Computed values

At the r²SCAN-D4//ωB97X-D3(BJ) level, the gas-phase EI fragmentation pathway WOCl4 + e⁻ → WCl4 + O⁺ + 2e⁻ (remark: not checked against measurements) shows a thermochemical reaction threshold ΔE(0 K) of 20.05 eV.

According to HSE06 on r²SCAN+rVV10 geometries, Pca2₁ HfO2 with 12.5% Nd on cation sites, compensated by vacancies on 3.12% of O sites (stress-free, single Hf28Nd4O62 special quasirandom structure, collective polarization reversal through the Pbcm intermediate with oxygen crossing the cation planes) (remark: the polar phase is strongly distorted; includes an atom's hop to another site; 4f levels left out) has a calculated band gap (at the transition state) of 4.66 eV.